First-principles data

Crystal & Case & Method & Remark & Result \\
\hline
a-In–Ga–Zn–O with cation ratio In:Ga:Zn = 1:3:6 & O atom (bonded to 2 Ga and 1 Zn; 2.85 Å from the defect) at an O vacancy (charge +2; the missing O was bonded to 1 Ga and 2 Zn; nearest metals Zn at 2.3 Å, Zn at 2.4 Å, Zn at 2.9 Å, Ga at 3.0 Å and Ga at 3.1 Å) & HSE06 on r2SCAN geometries & such values missed their lab check; a learned potential made the glass; includes a lasting rearrangement of the glass & oxygen-17 quadrupolar coupling C_Q 4.43 MHz \\
a-In–Ga–Zn–O with cation ratio In:Ga:Zn = 2:3:1 & O atom (bonded to 1 In and 2 Ga; to 2 In and 2 Ga without the defect; 3.83 Å from the defect) at interstitial H (charge +1; as a hydroxyl; nearest metals Zn at 2.5 Å, Ga at 2.6 Å, In at 2.6 Å, In at 2.7 Å and In at 2.7 Å) & LAK on r2SCAN geometries & such values missed their lab check; a learned potential made the glass & oxygen-17 quadrupolar coupling C_Q 4.51 MHz \\
a-In–Ga–Zn–O with cation ratio In:Ga:Zn = 2:1:3 & O atom (bonded to 1 Ga and 2 Zn; 3.67 Å from the defect) at an O vacancy (charge +2; the missing O was bonded to 2 In and 2 Zn; nearest metals Zn at 2.1 Å, In at 2.3 Å, In at 2.3 Å, Zn at 2.4 Å and Zn at 3.5 Å) & LAK on r2SCAN geometries & such values missed their lab check; a learned potential made the glass & oxygen-17 quadrupolar coupling C_Q 2.96 MHz \\
amorphous In-Zn oxide (In:Zn = 1:2) & O atom (bonded to 2 In and 2 Zn; 3.94 Å from the defect) at interstitial H (charge -1; as a hydroxyl; nearest metals Zn at 2.5 Å, Zn at 2.6 Å, Zn at 2.6 Å, In at 2.7 Å and In at 2.7 Å) & r²SCAN & such values missed their lab check; a learned potential made the glass; it may ionize in a larger cell; metals trap two of the electrons, and in HSE06 such forms are almost never as stable as charge +1; includes a lasting rearrangement of the glass & oxygen-17 quadrupolar coupling C_Q -1.11 MHz; quadrupole asymmetry parameter η 0.87 \\
a-In–Ga–Zn–O with cation ratio In:Ga:Zn = 2:1:2 & O atom (bonded to 1 In, 1 Ga and 2 Zn at 1.95 to 2.18 Å), defect-free, quenched sample 7 & r2SCAN with semicore states & such values missed their lab check; a learned potential made the glass & oxygen-17 quadrupolar coupling C_Q 2.39 MHz \\
amorphous In-Zn oxide (In:Zn = 2:1) & O atom (bonded to 3 In and 1 Zn; 3.18 Å from the defect) at an O vacancy (charge +2; the missing O was bonded to 3 In and 1 Zn; nearest metals Zn at 2.0 Å, In at 2.4 Å, In at 2.5 Å, In at 2.6 Å and In at 3.3 Å) & HSE06 on r2SCAN geometries & such values missed their lab check; a learned potential made the glass; the sign means little, as η is near 1 & oxygen-17 quadrupolar coupling C_Q 3.27 MHz \\
amorphous InGaZnO4 & O atom (bonded to 2 Ga and 1 Zn; 3.20 Å from the defect) at an O vacancy with one H 2.2 Å away (charge -1; as H on metal; the missing O was bonded to 1 Ga and 2 Zn; the metals nearest to the vacant site are Zn at 1.6 Å, Ga at 1.7 Å, Zn at 1.7 Å, Zn at 2.7 Å and Zn at 3.3 Å) & LAK on r2SCAN geometries & such values missed their lab check; a learned potential made the glass; it may ionize in a larger cell; metals trap two of the electrons, and in HSE06 such forms are almost never as stable as charge +1 & oxygen-17 quadrupolar coupling C_Q 4.82 MHz \\
amorphous indium-gallium oxide (1:2 In:Ga) & O atom (bonded to 1 In and 2 Ga at 1.83 to 2.09 Å) (the highest in coupling of 3 such), defect-free, quenched sample 6 & r2SCAN with semicore states & such values missed their lab check; a learned potential made the glass & oxygen-17 quadrupolar coupling C_Q 5.83 MHz \\